DFT results

* HfTiNi2Cu2In2 (P-4m2), P-4m2 order with 33% unlike pairs: MACE-MPA-0 (machine-learned potential) average volume per atom 15.9 A^3/atom
* Sn2Pd2Nd (No. 139), -3% uniaxial strain along [100]: HLE17 maximum site-projected spin moment 3.486 μ_B